Compound; System; Functional; Remark; Thermodynamic transition level (+4/+3) with respect to the valence band maximum of orthorhombic HfO2 [eV]; Thermodynamic transition level (+3/0) with respect to the valence band maximum of orthorhombic HfO2 [eV]
O vacancy with 2 N in place of 2 O beside it near the interface of orthorhombic HfO2(100) on amorphous SiO2; at a depth of 0.7 Å in orthorhombic HfO2, measured from interface 1; r2SCAN meta-GGA; "one site in one model; involves a charge at which two N have bonded as N2 or its anion; the defect moves or rebonds away from this site; includes a wider rearrangement of the stack; the same calculation in HSE06 missed its lab check"; 1.54; 2.67